DFT results

With HSE06 hybrid DFT, we obtain for CrSnSbO6 in P42nm, #102 a largest unsigned sphere-projected magnetic moment among chromium sites of 2.48 μB.
Calculations on MoBr2Cl in Pmmn, #59 with HSE06 hybrid DFT yield a largest unsigned sphere-projected magnetic moment among molybdenum sites of 2.01 μB.
With HSE06 hybrid DFT, we obtain for NaCuCrCl6 in C2, #5 a largest unsigned sphere-projected magnetic moment among chromium sites of 2.73 μB and a largest unsigned sphere-projected magnetic moment among copper sites of 0.69 μB.
Calculations on Tl2AgPdF6 in I4/m, #87 with HSE06 hybrid DFT yield a largest unsigned sphere-projected magnetic moment among palladium sites of 0.72 μB.